Simulation summary

r2SCAN run on F6 K2 Sn1 in P-3m1 finished: volumetric mass density = 3.779 g/cc, avg. NN distance rNN = 2.151 Å, lattice parameter a = 5.859 Å, c = 4.596 Å, mean distance between the tin site and the 6 closest atoms = 1.981 Å
r2SCAN+D3(BJ) run on AgF2 in Cmce finished: volumetric mass density = 5.840 g/cc, avg. NN distance rNN = 2.082 Å, lattice parameter a = 5.682 Å, b = 5.621 Å, c = 5.193 Å, mean distance between the silver site and the 4 closest atoms = 2.082 Å; vs experiment: AgF2 (orthorhombic, Pbca): density 5.942 g/cm³
PBEsol run on Mg1 Mn1 N1 Pt2 in P4/mmm (remark: not the ground state) finished: volumetric mass density = 11.83 g/cc, lattice parameter a = 4.265 Å, mean distance between the platinum site and the 2 closest atoms = 2.133 Å
PBEsol run on Fe5GaSi2 in I4/mmm finished: volumetric mass density = 7.930 g/cc, avg. NN distance rNN = 2.397 Å, lattice parameter a = 5.541 Å, c = 5.526 Å, mean distance between the silicon site and the 8 closest atoms = 2.397 Å
HSE06 run on F1 Se1 Y1 in P63/mmc finished: volumetric mass density = 4.840 g/cc, avg. NN distance rNN = 2.595 Å, lattice parameter a = 4.080 Å, c = 17.79 Å, mean distance between the selenium site and the 4 closest atoms = 2.844 Å
r2SCAN run on Sb2Ir2O7 in Fd-3m finished: volumetric mass density = 9.333 g/cc, avg. NN distance rNN = 2.062 Å, lattice parameter a = 10.17 Å, mean distance between the antimony site and the 2 closest atoms = 2.203 Å
r2SCAN run on Ag1 As3 Ge2 in Imm2 finished: volumetric mass density = 5.523 g/cc, avg. NN distance rNN = 2.450 Å, lattice parameter a = 4.011 Å, b = 12.11 Å, c = 5.915 Å, mean distance between the silver site and the 4 closest atoms = 2.559 Å
r2SCAN run on Al1 Co4 In1 Ti2 in P4/mmm (remark: doubtful) finished: volumetric mass density = 7.469 g/cc, avg. NN distance rNN = 2.551 Å, lattice parameter a = 4.176 Å, c = 6.033 Å, mean distance between the indium site and the 8 closest atoms = 2.628 Å
r2SCAN run on As3 Ca7 O2 in I4/mmm finished: volumetric mass density = 3.423 g/cc, avg. NN distance rNN = 2.549 Å, lattice parameter a = 4.602 Å, c = 24.61 Å, avg. 1NN shell distance (As site) = 3.209 Å
r2SCAN run on Cs2KPb2Cl8 in P-1 finished: volumetric mass density = 2.734 g/cc, avg. NN distance rNN = 2.890 Å, lattice parameter a = 8.712 Å, b = 9.281 Å, c = 9.829 Å, mean distance between the cesium site and the 6 closest atoms = 3.455 Å
r2SCAN run on Ag1 As1 Au2 S4 in Pmn21 finished: volumetric mass density = 6.290 g/cc, avg. NN distance rNN = 2.269 Å, lattice parameter a = 7.882 Å, b = 7.145 Å, c = 6.610 Å, mean distance between the gold site and the 4 closest atoms = 2.666 Å
PBEsol run on C2 Mn4 Pt1 Ta1 in Immm finished: volumetric mass density = 12.31 g/cc, avg. NN distance rNN = 2.115 Å, lattice parameter a = 2.719 Å, b = 5.313 Å, c = 11.58 Å, mean distance between the tantalum site and the 2 closest atoms = 2.357 Å
PBEsol run on Al2 Co2 Fe1 Ru1 Ti2 in P-4m2 finished: volumetric mass density = 7.151 g/cc, avg. NN distance rNN = 2.509 Å, lattice parameter a = 4.114 Å, c = 5.823 Å, mean distance between the ruthenium site and the 8 closest atoms = 2.538 Å
r2SCAN+D3(BJ) run on Pd1 Pt5 S12 in C2/m finished: volumetric mass density = 7.091 g/cc, avg. NN distance rNN = 2.384 Å, lattice parameter a = 6.120 Å, b = 10.60 Å, c = 10.78 Å, conventional unit-cell parameter β = 100.9 °
r2SCAN run on VNi5 in C2/m finished: volumetric mass density = 8.912 g/cc, avg. NN distance rNN = 2.447 Å, lattice parameter a = 7.887 Å, b = 3.456 Å, c = 4.979 Å, conventional unit-cell parameter β = 109.0 °
r2SCAN run on Mg6 S1 Se1 Te4 in P3m1 finished: volumetric mass density = 3.493 g/cc, avg. NN distance rNN = 2.656 Å, lattice parameter a = 4.424 Å, c = 21.52 Å, mean distance between the magnesium site and the 4 closest atoms = 2.708 Å